compound	functional	height of Pd relative to the top atomic plane of the clean surface [Å]	shift of Pd from its lattice site [Å]	nearest-neighbor Pd–Si distance [Å]	net Bader charge of Pd [e]	greatest distance moved by a host atom [Å]
one substitutional palladium atom on the molybdenum sublattice 1.7 Å below the hexagonal MoSi<sub>2</sub>(10-11) surface terminated by silicon	rev-vdW-DF2	-1.87	0.21	2.50	-0.63	0.28